Computed values

1. gaseous SiF2(OH)2, name: difluorodihydroxysilane: G0W0@ωB97X-D3(BJ)//ωB97X-D3(BJ) (remark: not checked against measurements) binding energy of occupied level 9, counted from the highest, with levels of like energy grouped 20.8 eV, binding energy of occupied level 10, counted from the highest, with levels of like energy grouped 32.7 eV, binding energy of occupied level 11, counted from the highest, with levels of like energy grouped 37.8 eV